TiNiGe in P-62m, No. 189 (-0.8% biaxial strain in the (10-10) plane) was studied in revTPSS, where its density of states within about 0.2 eV of the Fermi energy equals 0.627 states/eV per atom.

Sn2SeTe in Pmn2_1, No. 31 was studied in evGW@r2SCAN, where its calculated bandgap equals 0.74 eV.

As measured, unstrained Fe3Ge (cubic L1_2 (ε1), Pm-3m) has a saturation moment per atom of 1.65 μB (0 K). Fe3Ge in Pm-3m, No. 221 (+2% uniaxial strain along [001]) was studied in WC, where its total magnetic moment per atom equals 1.55 μB per atom.

Within BEEF-vdW, MnNi2 in Immm, No. 71 (remark: not the ground state; doubtful: it relaxed to a cell whose proportions differ from the given one's by over 8%) is found to have a total magnetic moment per atom of 1.43 μB per atom.